Calculated properties

aqueous-phase Si–H scission by OH⁻ in the Si(SiH3)2F-H cluster model of Si, 3 further explicit waters, etchant at 1 mol/L, associative path by LC-ωPBE-D3(BJ)/SMD//B3LYP-D4 (remark: this method missed its lab check; the change with temperature is unreliable) -> log₁₀(k_TST/s⁻¹) per bond (80 °C, [etchant] = 1 M) 5.1
amorphous indium gallium zinc oxide with an atomic ratio of In:Ga:Zn = 1:3:6, O atom (bonded to 1 Ga and 3 Zn; 3.55 Å from the defect) at an O vacancy (charge +2; the missing O was bonded to 1 In and 3 Zn; nearest metals Zn at 2.2 Å, In at 2.4 Å, Zn at 2.8 Å, Ga at 3.0 Å and Zn at 3.0 Å) by HSE06 on r²SCAN geometries (remark: such values missed their lab check; a learned potential made the glass) -> ¹⁷O NMR quadrupolar coupling parameter C_Q 2.24 MHz
TaCl4 adsorbate on an ε-TaN(10-11) slab with N termination by rev-vdW-DF2 -> ΔE_ZPE,ads 0.03 eV, net Bader charge of the adsorbate -0.57 e, ΔWF on adsorption, 1.12 nm² per adsorbate 0.72 eV, highest harmonic wavenumber of the adsorbate 332 cm-1
dissociative ionization of gas-phase NHCl2 by electron impact to give NCl2⁺ + H + 2e⁻ by CCSD(T)//ωB97X-D3(BJ) (remark: not checked against measurements) -> minimum energy thermochemically required for the reaction at 0 K 13.37 eV
zinc-blende CSi, O_C, charge +2, no free-carrier scattering, 1e20 defects/cm³ by HSE06 (partly with r²SCAN force constants) + T-matrix and Boltzmann transport (remark: the same calculation in r2SCAN missed its lab check on dopants that give free carriers; the defect's scattering is probably a little low; may not be converged in the phonon mesh) -> κ_lat at room temperature with the defect modeled as a pure force-constant perturbation 293 W/(m·K)
amorphous indium gallium zinc oxide with an atomic ratio of In:Ga:Zn = 1:1:4, O atom (bonded to 1 In and 3 Zn; 3.59 Å from the defect) at an O vacancy (charge +2; the missing O was bonded to 1 In and 3 Zn; nearest metals Zn at 2.4 Å, Zn at 2.4 Å, Zn at 2.4 Å, In at 2.6 Å and Zn at 3.1 Å) by r2SCAN meta-GGA (remark: such values missed their lab check; a learned potential made the glass; includes a lasting rearrangement of the glass) -> ¹⁷O NMR quadrupolar coupling parameter C_Q -2.82 MHz, EFG asymmetry parameter η 0.30
Al7BN8 (space group Cm), Ta_Al, an ordered alloy, on the 4b site with 4 N neighbours at a mean 1.90 Å by HSE06 hybrid DFT -> distance between Ta and its nearest neighbor N in the +2 charge state 1.86 angstrom, off-center distance of the Ta dopant, charge state +2 0.12 angstrom, distance between Ta and its nearest neighbor N in the +1 charge state 1.97 angstrom, off-center distance of the Ta dopant, charge state +1 0.13 angstrom, distance between Ta and its nearest neighbor N in the 0 charge state 1.96 angstrom, off-center distance of the Ta dopant, charge state 0 0.15 angstrom
anatase TiO2(001) hydroxylated to 4.7 terminal OH groups/nm², surface O atom (bonded to Ti, and to Ti of the adsorbate; accepting an H bond from O; 0.3 Å below the adsorbate-free surface's top heavy atom) beside the adsorbed product of the step O-H* + O-Ti(NMe2)3* → (O)2Ti(NMe2)2* + HNMe2 (earlier: Ti(NMe2)4 binds at O-H and loses NMe2 as HNMe2), coverage 0.78 per nm² by r²SCAN ΔSCF on r²SCAN+rVV10 geometries (remark: its lab check passed, but had no case like this; the real surface's full reconstruction is left out; the product may have lower forms) -> O 1s XPS peak position on a binding-energy scale zeroed at the adsorbate-free surface's vacuum level and calibrated with one measured line 535.86 eV, E_B(O 1s) − E_B(substrate O 1s) 0.21 eV, O 1s CLS in the initial-state approximation, relative to the substrate peak -0.03 eV, final-state component of the O 1s CLS (referenced to the substrate line) 0.24 eV